* Na<sub>4</sub>PdTi<sub>3</sub>S<sub>8</sub> (Pm): r2SCAN magnetization M 0.08 Bohr magnetons per atom
* SrLaCuS<sub>3</sub> (Cmcm): r2SCAN hole effective mass along a 1.4 m_e, hole mass along the b-axis 2.3 m_e, hole effective mass along the c axis 3.2 m_e
* La<sub>3</sub>AlSn<sub>3</sub> (C2/m): r2SCAN La 5d contribution to N(E<sub>F</sub>) in states per eV per La atom 1.02, La 4f contribution to N(E<sub>F</sub>) in states per eV per La atom 0.088, Al 3p contribution to N(E<sub>F</sub>) in states per eV per Al atom 0.24, Sn 5s contribution to N(E<sub>F</sub>) in states per eV per Sn atom 0.022, Sn 5p contribution to N(E<sub>F</sub>) in states per eV per Sn atom 0.32
* CoIn<sub>6</sub>Sn<sub>2</sub> (P-62m): r2SCAN number of electrons in occupied 5s states per Sn atom 1.4, occupied Sn 5s band center relative to the Fermi level -7.00 eV, number of electrons in occupied 5p states per Sn atom 2.6, occupied Sn 5p band center relative to the Fermi level -2.99 eV
* ordered Ba<sub>0.75</sub>Ca<sub>0.25</sub>Zn (P4/mmm): r2SCAN unscreened intraband plasma energy 4.22 eV, minimum Drude plasma frequency over polarization directions 3.58 eV, first (lowest) plasmon energy 8.72 eV, localised surface plasmon Q factor (−ε<sub>1</sub>/ε<sub>2</sub>) for 633 nm light 0.44, solar absorptance of an opaque sample 34 %, visible light transmittance of a 10 nm film 37 %
* EuPSe<sub>3</sub> (P2<sub>1</sub>/c): r2SCAN+rVV10 shifted to the HSE06 gap index of refraction for b-polarized light (589 nm) 2.85, index of refraction at 589 nm for light polarized 60° from the c-axis 2.87, RI at 589 nm (vibration direction 26° from a) 2.92
* Ti<sub>15</sub>VO<sub>24</sub> (P1): r2SCAN+U electron band mass 18.00 m_e
* dolomite-type SrMg(CO<sub>3</sub>)<sub>2</sub>: r2SCAN with spin–orbit coupling hole-band spin splitting 0.00 meV, valence-band linear Rashba/Dresselhaus spin-splitting coefficient 0.00 eV Å, spin-splitting energy ΔE (CB) 0.00 meV, spin-splitting coefficient α<sub>CB</sub> 0.00 eV Å